In the lab, S (Fddd) shows a Young's modulus of 19.4 GPa. In the lab, S (orthorhombic, Fddd) shows a shear modulus of 5.3 GPa (single crystal, 298 K, isotropic aggregate value). LDA predicts that S (sulfur) [P3121] (remark: doubtful: it relaxed to a cell whose proportions differ from the given one's by over 8%) has a shear modulus (VRH average) of 11.89 GPa, a Young's modulus (Voigt–Reuss–Hill average) of 30.58 GPa, an elastic modulus C11 of 21.74 GPa, an elastic modulus C12 of 9.69 GPa and an elastic modulus C13 of 23.51 GPa.